Computed values

1. AgBa2Te4 (space group P-4m2): r²SCAN+rVV10 mean atoms-in-molecules (AIM) basin volume for Ag 22.3 Å3, mean atoms-in-molecules (AIM) basin volume for Ba 27.3 Å3, mean atoms-in-molecules (AIM) basin volume for Te 40.3 Å3
2. Sn3Pt2Sr3 (space group C2/m): r2SCAN mean atoms-in-molecules (AIM) basin volume for Sr 20.5 Å3, mean atoms-in-molecules (AIM) basin volume for Pt 28.5 Å3, mean atoms-in-molecules (AIM) basin volume for Sn 36.2 Å3
3. InSrBa3 (space group C2/m): r2SCAN mean atoms-in-molecules (AIM) basin volume for Ba 44.9 Å3, mean atoms-in-molecules (AIM) basin volume for Sr 70.4 Å3, mean atoms-in-molecules (AIM) basin volume for In 60.0 Å3
4. Bi2IrCa (space group P4/nmm): r²SCAN+rVV10 mean atoms-in-molecules (AIM) basin volume for Ca 13.8 Å3, mean atoms-in-molecules (AIM) basin volume for Ir 23.6 Å3, mean atoms-in-molecules (AIM) basin volume for Bi 30.8 Å3